DFT results

crystal, space group, theory, calculated band gap Eg [eV]
Ag₅Fe₄Ga₃Se₁₂, #1, DFT-r2SCAN, 0.15